Computed values

compound  system  functional  remark  base-10 logarithm of the barrier-crossing rate constant in s⁻¹ at 100 °C  base-10 logarithm of the barrier-crossing rate constant in s⁻¹ at 200 °C  base-10 logarithm of the barrier-crossing rate constant in s⁻¹ at 300 °C  base-10 logarithm of the barrier-crossing rate constant in s⁻¹ at 400 °C
amorphous SiO2 with 4.1 OH per nm²  reaction O-H* + O-SnCl3* → (O)2SnCl2* + HCl (later ligand exchange; following O-H* + SnCl4 → O-SnCl3* + HCl; the grafted Sn is bonded to one O and one OH of the surface), 1.45 nm² cell  transition-state theory on ωB97M-V//r²SCAN+rVV10 with a CCSD(T) cluster correction  r2SCAN+rVV10 missed its lab check on barriers; one patch of a glass that a learned potential made  -0.2  2.4  4.1  5.3